## C3Se8 in P-1
rVV10 results
enthalpy of formation: 0.38 eV per atom

## InGaTe2 (indium gallium telluride) in I222
PET-MAD-S 1.6 (machine-learned potential) results
enthalpy of formation: -0.32 eV per atom

## Hf3Cr2C2N3 in R3m
optB88-vdW results
remark: doubtful: it includes the strain energy of another functional's geometry
enthalpy of formation: -1.07 eV per atom

## TiReAs2 (titanium rhenium arsenide) in Pmc2_1
PET-OMat-S (machine-learned potential) results
enthalpy of formation: -0.41 eV per atom

## Mg2Be3SSe4 in R3m
HSE06 hybrid DFT results
enthalpy of formation: -1.06 eV per atom

## NbOCl2 in C2/m
rev-vdW-DF2 results
enthalpy of formation: -2.01 eV per atom
experiment: NbOCl2 (C2): formation enthalpy -185 kcal/mol (298 K)

## MgPd5 intermetallic in R32
PET-OMat-S (machine-learned potential) results
enthalpy of formation: -0.33 eV per atom

## W2TiSe6 (tungsten titanium selenide) in P-6m2
rVV10 results
enthalpy of formation: -0.60 eV per atom

## Hf2S2SeTe in P2_1/m
BEEF-vdW results
remark: doubtful: it includes the strain energy of another functional's geometry
enthalpy of formation: -1.33 eV per atom

## PbZn2O3 (lead zinc oxide) in Immm
DFT (PBEsol) results
enthalpy of formation: -1.22 eV per atom

## Zr3V2Se10 (zirconium vanadium selenide) in C2/m
PET-OMat-S (machine-learned potential) results
remark: doubtful: it includes the strain energy of another functional's geometry
enthalpy of formation: -1.04 eV per atom

## MnFe3PtNi3 intermetallic in Imm2
r2SCAN meta-GGA results
enthalpy of formation: -0.19 eV per atom

## MgCuZn4O6 (magnesium copper zinc oxide) in P3
DFT (PBEsol) results
enthalpy of formation: -1.48 eV per atom

## CuSnSb in F-43m
r2SCAN+D3(BJ) results
enthalpy of formation: 0.12 eV per atom

## Te2As2Se in R-3m
DFT-LDA results
remark: doubtful: it includes the strain energy of another functional's geometry
enthalpy of formation: -0.08 eV per atom

## Ti4InO3 (titanium indium oxide) in P6_3/mmc
DFT (PBEsol) results
enthalpy of formation: -1.95 eV per atom